First-principles data

At the DFT-PBEsol level, the band of the C-H stretch of CH bonded to two C and N (2 modes per cell) at the reacting site after the step SiH3(NiPr2) → SiH3* + NiPr2* on bare Ru(0001) (1.0 nm² cell) (remark: not checked against measurements; the product may have lower forms) shows an out-of-plane IR intensity per cell of 38 km/mol.
According to r²SCAN+rVV10, the band of the bend of OH bonded to Ga (one mode per cell) at the reacting site after the step O-H* + O-AlCl2* → (O)2AlCl* + HCl (earlier: AlCl3 monomer binds at O-H and loses Cl as HCl) on amorphous InGaZnO4 with 6.9 OH/nm² (slab model with a cell area of 1.2 nm²) (remark: not checked against measurements; one small patch, and a learned potential made the glass; other bonds also changed, which the equation doesn't show; the product may have lower forms) has an out-of-plane IR intensity per cell of 0.2 km/mol.
At the r²SCAN+rVV10 level, the band of the O-H stretch of weakly hydrogen-bonded OH bonded to Si (the lower in wavenumber of 2 such; one mode per cell) at the reacting site before the step O-H* + Ru(EtCp)(dmpd) → O-Ru(dmpd)* + EtCpH (dmpd = 2,4-dimethylpentadienyl) on OH-terminated α-cristobalite SiO2(101) with 4.9 single Si-OH groups per nm² (slab model with a cell area of 1.6 nm²) (remark: not checked against measurements) shows an out-of-plane IR intensity per cell of 18 km/mol.
At the DFT-PBEsol level, the band of the antisymmetric Ge-Cl stretch of Cl bonded to Ge (2 modes per cell) at the reacting site after the step GeCl4(g) → GeCl3* + Cl* (at two bonded surface atoms (bare Si and bare Si)) on otherwise hydrogen-terminated Si(110) surface (slab model with a cell area of 1.3 nm²) (remark: not checked against measurements; the product may have lower forms) shows an out-of-plane IR intensity per cell of 3.4 km/mol.
According to rev-vdW-DF2, the band of the bend of CH bonded to two C and two Ta (mixed with the C-C stretch of CH bonded to two C and Ta; the highest in wavenumber of 9 such; one mode per cell) at the reacting site after the step RuCp2 → Ru(C5H5)* + C5H5* on pristine Ta(110) (slab model with a cell area of 1.2 nm²) (remark: not checked against measurements; the product may have lower forms) has an out-of-plane IR intensity per cell of 0.0 km/mol.
According to DFT-PBEsol, the band of the in-plane vibration of H bonded to three Mo (the higher in wavenumber of 2 such; one mode per cell) at the reacting site after the step AlHMe2 → AlMe2* + H* on pristine Mo(110) (slab model with a cell area of 1.1 nm²) (remark: not checked against measurements; the product may have lower forms) has an out-of-plane IR intensity per cell of 0.1 km/mol.
At the rev-vdW-DF2 level, the band of the symmetric Ge-H stretch of GeH3 bonded to Ge (one mode per cell) at the reacting site after the step GeH4(g) → GeH3* + H* (at the two atoms of one dimer (bare Ge and bare Ge)) on bare Ge(001)-2×1 (slab model with a cell area of 2.6 nm²) (remark: not checked against measurements; the product may have lower forms) shows an out-of-plane IR intensity per cell of 32 km/mol.
At the rev-vdW-DF2 level, the band of the antisymmetric Si-C stretch of CH3 bonded to Si (mixed with the rock of CH3 bonded to Si; skeletal bend at Si bonded to two C and two N; the higher in wavenumber of 2 such; one mode per cell) at the reacting site after the step N-H* + SiMe2(NMe2)2 → N-SiMe2(NMe2)* + HNMe2 on β-Si3N4(0001) functionalized with NH2 at 6.0/nm² and NH at 6.0/nm² (slab model with a cell area of 1.5 nm²) (remark: not checked against measurements; the product may have lower forms) shows an out-of-plane IR intensity per cell of 7.8 km/mol.
At the DFT-PBEsol level, the band of the antisymmetric Si-C stretch of CH3 bonded to Si (mixed with the rock of CH3 bonded to Si; 2 modes per cell) at the reacting site after the step O-H* + SiMe3(NMe2) → O-SiMe3* + HNMe2 on TiN(111) with a full next-N-site layer of O, one in three of them bearing H (slab model with a cell area of 0.9 nm²) (remark: not checked against measurements; an idealized termination; the product may have lower forms) shows an out-of-plane IR intensity per cell of 0.0 km/mol.
According to r²SCAN+rVV10, the band of the Ir-H stretch of IrH bonded to 9 Ir (one mode per cell) at the reacting site before the step Me* + H* → CH4 (earlier: CH4 dissociates at a bond to H) on pristine Ir(111) (slab model with a cell area of 1.0 nm²) (remark: not checked against measurements) has an out-of-plane IR intensity per cell of 0.5 km/mol.
According to DFT-PBEsol, the band of the wag of NH2 bonded to Al and Hf (mixed with the twist of NH2 bonded to Al and Hf; one mode per cell) at the reacting site after the step N-H* + HfCl4 → N-HfCl3* + HCl on (10-10) surface of AlN with one NH2 group bonded to each outermost aluminum and one hydrogen atom to each outermost nitrogen (slab model with a cell area of 0.9 nm²) (remark: not checked against measurements; the product may have lower forms) has an out-of-plane IR intensity per cell of 34 km/mol.
According to rev-vdW-DF2, the band of the torsion of OH bonded to Hf (mixed with the Hf-O stretch of OH bonded to Hf; motion of the slab's own bonds; 2 modes per cell) at the reacting site before the step O-H* + MoF6 → O-MoF5* + HF on hydroxylated m-HfO2(-111) (2.3 terminal OH and 2.3 μ-OH per nm²) (slab model with a cell area of 1.3 nm²) (remark: not checked against measurements; other bonds also changed, which the equation doesn't show; less sure, as it couples to atoms that were held) has an out-of-plane IR intensity per cell of 38 km/mol.